Simulation summary

Nb4Co3Ir intermetallic in I4/mmm; RPA@r²SCAN; ΔE_mix vs. P4/mmm NbIr and P4/mmm NbCo: 12.05 meV per atom